Calculated properties

With r2SCAN meta-GGA, we obtain for Pb2PtO6 in Pmn21 a mass per unit volume of 9.41 g/cm^3, a signed distance to the hull of all other phases (positive above) of 82 meV per atom and a crystal binding energy relative to isolated atoms of 3.92 eV atom⁻¹.
With HSE06 hybrid DFT, we obtain for orthorhombic chromyl fluoride in Fmm2, orthorhombic a computed smallest direct band-gap energy E_g,dir of 4.40 eV.
With r2SCAN meta-GGA, we obtain for hexagonal Ba3MnS5 in P6_3/m, hexagonal a mass per unit volume of 4.49 g/cm^3, a signed distance to the hull of all other phases (positive above) of 53 meV per atom and a crystal binding energy relative to isolated atoms of 4.53 eV atom⁻¹.
Calculations on orthorhombic CoReO4 in Cmmm, orthorhombic with r2SCAN+U yield a maximum on-site magnetic moment of 2.58 μB, a magnetization of 0.00 T and a lowest energy among non-FM spin configurations, referenced to FM of -30 meV per magnetic atom.